Computed values

At the PBEsol against the same mixture level, PbMo6S8 in R-3 (compare: mixture) shows a ΔE vs. competing-phase mixture (PBEsol) of 23 meV per atom. According to PBEsol against the same mixture, B<sub>6</sub>Nb<sub>5</sub>S<sub>6</sub>Ti in No. 157 (compare: mixture) has a ΔE vs. competing-phase mixture (PBEsol) of 25 meV per atom. According to PBEsol against the same mixture, BeCaO<sub>2</sub> in No. 152 (compare: mixture) has a ΔE vs. competing-phase mixture (PBEsol) of 28 meV per atom. According to PBEsol against the same mixture, CClLu in No. 12 (compare: mixture) has a ΔE vs. competing-phase mixture (PBEsol) of 97 meV per atom. According to PBEsol against the same mixture, Ge<sub>7</sub>Rh<sub>3</sub> in No. 229 (compare: mixture) has a ΔE vs. competing-phase mixture (PBEsol) of -28 meV per atom. At the PBEsol against the same mixture level, Al<sub>3</sub>Ba in No. 63 (compare: mixture) shows a ΔE vs. competing-phase mixture (PBEsol) of 34 meV per atom. According to PBEsol against the same mixture, Cu<sub>2</sub>GeScSi in No. 129 (compare: mixture) has a ΔE vs. competing-phase mixture (PBEsol) of 27 meV per atom. According to PBEsol against the same mixture, Nd3CuAl5 in P2/m (compare: mixture) has a ΔE vs. competing-phase mixture (PBEsol) of 40 meV per atom. At the PBEsol against the same mixture level, MgNi3C in Pm-3m (compare: mixture) shows a ΔE vs. competing-phase mixture (PBEsol) of 45 meV per atom. According to PBEsol against the same mixture, BeF<sub>3</sub>In in No. 62 (compare: mixture) has a ΔE vs. competing-phase mixture (PBEsol) of 15 meV per atom. At the PBEsol against the same mixture level, KVO<sub>3</sub>·H<sub>2</sub>O in No. 33 (compare: mixture) shows a ΔE vs. competing-phase mixture (PBEsol) of 22 meV per atom.